PBEsol predicts that the band of the antisymmetric C-H stretch of CH2 bonded to C and N (one mode per cell) at the reacting site after the step O-H* + (O)2Hf(NEtMe)2* → (O)3Hf(NEtMe)* + HNEtMe (earlier: Hf(NEtMe)4 binds at O-H and loses NEtMe as HNEtMe, then the grafted group loses NEtMe as HNEtMe to another O-H) on OH-terminated amorphous SiO₂ (4.1 OH nm⁻²) (1.5 nm² supercell) (remark: such values missed their lab check in r2SCAN+rVV10; one small patch, and a learned potential made the glass; the product may have lower forms) has a harmonic normal-mode frequency of 2956 cm^-1.